Simulation summary

With r2SCAN meta-GGA, we obtain for BaGa₂Te₄ in Cccm, No. 66 (remark: doubtful) a hole eff. mass (directional harmonic avg.) of 0.609 m_0.